Computed values

We ran r²SCAN on Y3WB7 (space group #63) and found that its reflectance (λ = 450 nm) is 41 %, its reflectance (λ = 550 nm) is 42 %, its reflectance (λ = 633 nm) is 41 % and its reflectance (λ = 650 nm) is 41 %.

We ran r²SCAN on BaCa2Ag2In2 (space group #166) and found that its reflectance (λ = 450 nm) is 38 %, its reflectance (λ = 550 nm) is 62 %, its reflectance (λ = 633 nm) is 64 % and its reflectance (λ = 650 nm) is 64 %.

When MgIr4B3 (space group Pmmm) is calculated with r²SCAN, the reflectance (λ = 450 nm) is 43 %, the reflectance (λ = 550 nm) is 39 %, the reflectance (λ = 633 nm) is 41 % and the reflectance (λ = 650 nm) is 42 %.

We ran r²SCAN on CaMg4 (space group I4/m) and found that its reflectance (λ = 450 nm) is 79 %, its reflectance (λ = 550 nm) is 82 %, its reflectance (λ = 633 nm) is 84 % and its reflectance (λ = 650 nm) is 84 %.